Compound & Case & Method & Remark & Result \\
\hline
additional O adatom on Al/Rh-terminated RhAl(110) already covered with 5.9 O per nm² & 1.01 nm² surface supercell & rev-vdW-DF2 & - & nearest-neighbour O_ads–Al_surf distance 1.79 Å; nearest-neighbour O_ads–Rh_surf distance 2.27 Å \\
substitutional zinc (Zn_Si) near the interface in an amorphous SiO$_2$-on-InGaZnO$_4$ stack, both layers amorphous & interface 1, depth 1.0 Å into a-SiO$_2$, 4 oxygen neighbors & DFT-HSE06 & one site in one model; one charge is only metastable; includes a wider rearrangement of the stack; involves a charge at which the stack's own anions bond to each other; not converged with the cell's size; this method missed its lab check & thermodynamic transition level ε(+1/0) relative to the valence band maximum of amorphous InGaZnO$_4$ 2.99 eV; trap level (+1/0) below E$_C$ of a-InGaZnO$_4$ -0.36 eV; thermodynamic transition level ε(+1/0) relative to the valence band maximum of amorphous SiO$_2$ 3.43 eV; trap level (+1/0) below E$_C$ of a-SiO$_2$ 4.04 eV \\